Calculated properties

transition-state theory on rev-vdW-DF2//r2SCAN+rVV10 predicts that the reaction O-SiCl3* + H2O2 → O-SiCl2(OOH)* + HCl (co-reactant's ligand exchange; following O-H* + SiCl4 → O-SiCl3* + HCl; the grafted Si is bonded to one O of the surface) on (101) face of α-cristobalite (SiO2) bearing 4.9 single silanols (≡Si–OH) per square nanometre (calculated in a cell of 1.63 square nanometers) (remark: r2SCAN+rVV10 missed its lab check on barriers) has a log10(k_f/s⁻¹) at 300 °C starting from the adsorbed pre-reaction complex of 4.6 and a log10(k_f/s⁻¹) at 400 °C starting from the adsorbed pre-reaction complex of 5.5.
r2SCAN+rVV10 gives an N atom (bonded to 2 C and Hf; one of 2 alike) of intact adsorbed Hf(NMe2)4 on monoclinic HfO2(001) hydroxylated to 7.6 bridged OH groups/nm² (θ = 0.95 nm⁻²) (remark: at best metastable, as a reacted form is lower) a N–C bond length of 1.45 Å, a N–Hf bond length of 2.06 Å and a height relative to the topmost heavy atom of the surface before adsorption of 2.7 Å.